DFT results

crystal & symmetry & case & theory & remark & result \\
\hline
Cd8S5Te3 & Cm & neutral S vacancy (site 4 of 5), 32-atom cell, from the pure elements & r2SCAN+D4+SOC & doubtful: it includes the strain energy of another functional's geometry & formation energy 3.21 eV \\
HfZr2SnS8 (hafnium zirconium tin sulfide) & P3m1, trigonal & bromine substitutional on sulfur (site 1 of 8), 1 in every 24 substituted & r2SCAN+D3(BJ) & doubtful & substitution energy 0.29 eV \\
Ga4BNP4 & Cm & (010) surface, 7.2 Å film & HSE03 & - & computed smallest direct gap 1.716 eV \\
VZrCN & R-3m, rhombohedral & neutral zirconium-on-vanadium antisite, 32-atom simulation cell & LDA & - & density of states within about 0.4 eV of the Fermi level 0.412 states/eV per atom \\
V4NiPd2 & Cmmm & - & HSE06 & - & formation energy -0.05 eV per atom \\
(110) intermetallic Hf5MoFe4 surface & P4/mmm, tetragonal & t_film = 4.4 Å & HSE06 & doubtful: it includes the strain energy of another functional's geometry & surface energy 2.61 J/m² \\
Rh6Al2B (rhodium aluminum boride) & Fm-3m, cubic & (111) face, t_film = 9.0 Å & r2SCAN & - & mean distance to the nearest neighbour 2.152 Å; distance between the film's outermost nuclei 6.675 Å; shortest distance between two atoms 1.983 Å \\
CoMnS3 (cobalt manganese sulfide) & P21/m, monoclinic & - & PET-OMat-S (machine-learned potential) & - & volume 15.5 Å³ per atom \\
Ba2Hf3O8 (barium hafnium oxide) & C2/m, monoclinic & (110) face, t_film = 17.1 Å & TM & doubtful: the result may have an error that comes from the set-up or the analysis & computed smallest direct gap 2.143 eV \\
Sc3AgAl3Ge2 (scandium silver aluminum germanide) & P-62m, hexagonal & (10-10) face, t_film = 11.7 Å & vdW-DF3-opt2 & doubtful: it includes the strain energy of another functional's geometry & surface energy 1.31 J/m² \\
Lu2Cu2In & P4/mbm & - & HSE06 & - & density of states within about 0.2 eV of the Fermi level 0.582 states/eV per atom \\
(100) AgIn2SbTe2 surface & Cmc21, orthorhombic & t_film = 13.7 Å & PBEsol & - & surface energy 0.22 J/m² \\
(110) intermetallic Fe5Pt4Pd surface & P2/m, monoclinic & t_film = 6.9 Å & HSE12s & - & computed band gap 0.00 eV \\
intermetallic Mg3Zn2Sn & P4/mmm, tetragonal & neutral magnesium-on-tin antisite, 54-atom simulation cell & HSE06 & - & density of states within about 0.4 eV of the Fermi level 0.311 states/eV per atom \\
Cs2Cu3HfF12 (cesium copper hafnium fluoride) & R-3m, rhombohedral & - & PBEsol & not the ground state; doubtful: the moment doesn't fit the electron count, so bands are partly filled on this k-mesh & largest spin moment on one atom 0.368 μB \\
Ba3MoWO9 (barium molybdenum tungsten oxide) & R3c, rhombohedral & - & PET-OMAD-S (machine-learned potential) & - & transverse speed of sound in a polycrystal 2.013 km/s; elastic Debye temperature 275.8 K \\
Sc3FeGa3Sn2 & P-62m & neutral Fe-on-Ga antisite, 27-atom cell, from the pure elements & r2SCAN+rVV10 & doubtful & formation energy 0.61 eV \\
SrThBr6 (strontium thorium bromide) & Pmma, orthorhombic & - & r2SCAN+D3(BJ) & - & electron effective mass 5.57 electron masses \\
YNpSb2 (yttrium neptunium antimonide) & P4/mmm, tetragonal & - & PBEsol+SOC & - & density of states within about 0.4 eV of the Fermi level 1.525 states/eV per atom; largest spin moment on one atom 3.335 μB; largest orbital moment on one atom, in size 4.077 μB; energy of mixing from NpSb and YSb in the Fm-3m structure 2.486 meV/atom \\
Pb4Cd3Te3Se4 & Cm, monoclinic & - & MS-B86bl & doubtful: it includes the strain energy of another functional's geometry & formation energy -0.37 eV per atom \\
Au (gold) & Fm-3m, cubic & substitutional silicon, 1 in every 27 substituted & HSE06 & - & density of states within about 0.4 eV of the Fermi level 0.271 states/eV per atom \\
cubic mercury(II) telluride & F-43m, cubic & antimony substitutional on mercury, 25% Sb-doped & PBEsol & doubtful & refractive index at 193 nm 1.187 \\
Ra2ZrO4 (radium zirconium oxide) & I4/mmm, tetragonal & (001) face, t_film = 13.8 Å & HISS & - & computed band gap 4.12 eV \\
CdZrF6 & Fm-3m & (001) surface, 4.2 Å film & r2SCAN+rVV10 & - & ionization energy 9.53 eV \\
ordered Si0.5Ge0.5 & R3, rhombohedral & cobalt substitutional on silicon (site 3 of 4), 1 in every 24 substituted & AM05 & doubtful: the moment doesn't fit the electron count, so bands are partly filled on this k-mesh & net spin moment of the cell 0.748 μB; largest spin moment on one atom 0.493 μB \\
(11-20) CaGeSeO6 surface & P312, trigonal & t_film = 7.3 Å & HISS+SOC & - & computed band gap 5.04 eV \\
intermetallic ZrNbAl4 & F-43m, cubic & hafnium substitutional on zirconium, 1 in every 4 substituted & optB88-vdW & - & density of states within about 0.4 eV of the Fermi level 0.429 states/eV per atom \\
K2Na2HgAs2 & R-3m & (11-20) surface, 10.6 Å film & TM & - & computed smallest direct gap 0.651 eV \\
WMo & - & (100) film, about 8 Å thick, with Ru for the outermost Mo & TASK & - & density of states within about 0.2 eV of the Fermi level 0.859 states/eV per atom \\
(100) PtGeS surface & Pca21, orthorhombic & t_film = 5.9 Å & LDA & doubtful: it includes the strain energy of another functional's geometry & surface energy 0.90 J/m² \\
Rb4OBr2 & I4/mmm, tetragonal & - & WC & doubtful: it includes the strain energy of another functional's geometry & formation energy -1.49 eV per atom \\
ZrRuIn & Cmcm & - & PBEsol & - & elastic Debye temperature 315.9 K \\